Q: What does DFT (r2SCAN) give for a neutral vacant Al site in ScAlO3 perovskite (Pnma, orthorhombic) (Al-rich regime)?
A: The formation energy is 13.07 eV.

Q: What does r²SCAN+U give for a neutral vacant O site in trigonal CoAs2O6 (P-31m, trigonal) (O-rich regime)?
A: The formation energy is 4.04 eV.

Task: estimate the DFT (r2SCAN) result for a neutral vacant O site in monoclinic La2SiO5 (4e (0.41, 0.74, 0.05), O-rich environment).
Answer: formation energy 5.80 eV

Q: What does DFT (r2SCAN) give for a neutral vacant Cu site in hexagonal YCuIn (P-62m, hexagonal) (1a site (0, 0, 0), Cu-rich conditions)?
A: The formation energy is 0.68 eV.